| Formula | Space group | Functional | Hole mass (in the ab plane) [m_e] | Hole mass (along c) [m_e] |
|---|---|---|---|---|
| LiEuNiF$_{6}$ | P$\bar{3}$1c | r2SCAN+U | 15 | 13 |